Calculations on the lead cadmium selenide PbCdSe2 (P6_3mc) (-1.5% uniaxial strain along [11-20]) with PBEsol yield an average volume per atom of 29.3 Å^3/atom.